Computed values

r²SCAN+rVV10 gives a surface Ru atom (bonded to H, O and 9 Ru; 1.1 Å below the adsorbate-free surface's top heavy atom; one of 3 alike) beside reacted SiHMe3 (split into C3H9Si (on O) and H (on Ru)) on O-precovered Ru(0001) (0.25 ML, hcp sites, 2×2) (coverage 0.99 per nm²) (remark: other products may be lower) a bond length Ru-H of 1.89 Å, a bond length Ru-O of 2.00 Å, a shortest bond length Ru-Ru of 2.58 Å and a longest bond length Ru-Ru of 2.83 Å. r²SCAN+rVV10 gives a surface Ru atom (bonded to H, 6 Al and 4 Ru, and to C of the adsorbate; level with the adsorbate-free surface's top heavy atom) beside reacted SiMe3(NHSiMe3) (split into C5H16NSi2 (on Ru) and CH3 (on Ru)) on clean (110) surface of RuAl (coverage 1.00 per nm²) (remark: other products may be lower) a bond length Ru-H of 1.80 Å, a shortest bond length Ru-Al of 2.55 Å, a longest bond length Ru-Al of 2.64 Å, a shortest bond length Ru-Ru of 2.84 Å, a longest bond length Ru-Ru of 3.04 Å and a bond length Ru-C (to the adsorbate) of 2.28 Å.